DFT results

Task: estimate the r2SCAN on HSE06 geometries result for an oxygen interstitial adjacent to a silicon atom occupying a zirconium lattice site in monoclinic ZrO₂ (P2₁/c, monoclinic) (charge +1, spin 1/2, about C1 symmetry, nucleus: Zr with 7 O at 2.06 to 2.25 Å, 3.01 Å from the atom with the most spin) (remark: the sign means little, as η is near 1).
Answer: ⁹¹Zr quadrupole coupling constant C_Q -23.9 MHz

Task: estimate the PBEsol on HSE06 geometries result for a zinc atom occupying a hafnium lattice site in ordered Hf₀.₅Zr₀.₅O₂ (Pc, monoclinic) (polar orthorhombic phase, Hf and Zr in alternate (001) planes, charge -1, spin 1/2, about C1 symmetry, nucleus: Zr with 7 O at 2.01 to 2.28 Å, 2.28 Å from the atom with the most spin) (remark: this charge is never the stable one).
Answer: ⁹¹Zr quadrupole coupling constant C_Q -31.1 MHz and Voronoi spin population of the atom -0.009 electrons